Computed values

1. Si2N2O (Cmc21), B on Si's site next to a vacancy of N, charge -1, spin 1/2, about C1 symmetry, nucleus: B with 1 O at 1.42 Å and 2 N at 1.50 to 1.54 Å, part of the defect and with the most spin: HSE (remark: this charge is never the stable one; in a test radical the isotropic part was over 25% off the all-electron value) a_iso(¹¹B) 75.7 MHz, axial part b of the boron-11 hyperfine tensor (where A∥ = a + 2b) 15.8 MHz